{"formula": "4H-SiC", "sg": "P63mc", "case": "Sn on Si's site, 4H polytype, hexagonal (h) Si site, neutral, 1e20 defects/cm³", "xc": "r2SCAN + T-matrix and Boltzmann transport", "remark": "this method missed its lab check", "mean phonon-defect scattering rate at 2 THz (force-constant perturbation only) [ns⁻¹]": 0.016, "mean phonon-defect scattering rate at 3 THz (force-constant perturbation only) [ns⁻¹]": 0.10, "mean phonon-defect scattering rate at 4 THz (force-constant perturbation only) [ns⁻¹]": 0.43, "mean phonon-defect scattering rate at 6 THz (force-constant perturbation only) [ns⁻¹]": 5.0, "mean phonon-defect scattering rate at 8 THz (force-constant perturbation only) [ns⁻¹]": 47, "mean phonon-defect scattering rate at 12 THz (force-constant perturbation only) [ns⁻¹]": 23}